Simulation summary

At the ωB97M-V//ωB97X-D3(BJ) level, gaseous Ti(OEt)3 (name: triethoxotitanium) shows a Ti 3d share of the orbital emptied by vertical ionization of 76 %, a Ti 4s share of the orbital emptied by vertical ionization of 17 %, a share of the orbital emptied by vertical ionization that lies outside the free atoms' occupied shells of 5 % and a root-mean-square radius of the orbital emptied by vertical ionization of 1.2 Å.